DFT results

Compound & Theory & Volume [Å^3/atom] \\
\hline
BaPb3-type YAl$_{3}$ & PET-OMat-S (machine-learned potential) & 19.5 \\